Q: What does HSE06+D3(BJ)-ATM give for trigonal AlB5N6 (space group P3m1)?
A: The theoretical smallest direct gap is 6.029 eV.

Task: estimate the GLLB-SC result for a sheet of Bi4S3Te3.
Answer: theoretical smallest direct gap 2.112 eV

Q: What does HSE03 give for monoclinic AlGa2In3P6 (space group Cm)?
A: The theoretical smallest direct gap is 1.776 eV.

Q: What does PBEsol give for tetragonal ordered BaTi0.5Zr0.5O3 (space group P4/mmm)?
A: The theoretical smallest direct gap is 1.989 eV.